First-principles data

the gas-phase dissociative electron attachment e⁻ + ZnMe(SiMe3) → Zn(SiMe3)⁻ + CH3 was studied in B2GP-PLYP-D3(BJ)//ωB97X-D3(BJ) (remark: not checked against measurements), where its thermochemical threshold energy at 0 K equals 2.11 eV.